DFT results

Task: estimate the r2SCAN meta-GGA result for neutral Mg on the In site in Mg2VIn3S8 (R-3m, No. 166) (28-site supercell).
Answer: mean outward shift of the defect site's first shell of neighbours -0.008 Å and largest shift of a host atom 0.119 Å

Q: What does PET-OMat-S (machine-learned potential) give for a neutral Hf vacancy in TlHfS2F (P21/m) (30-atom cell, from the pure elements)?
A: The defect formation energy is 9.23 eV.

Q: What does HSE06+D3(BJ) give for WSeTe (C2/m)?
A: The density of states within about 0.2 eV of the Fermi level is 0.172 states/eV per atom.

Task: estimate the HSE06 hybrid DFT result for Zr5TiC6(100) surface (C2/m, No. 12) (thickness t = 13.8 Å).
Answer: work function 4.04 eV